Simulation summary

When Sr4Ni4SbAs3N2 (P1, #1) is calculated with MACE-MPA-0 (machine-learned potential), the E_form is -0.65 eV/atom.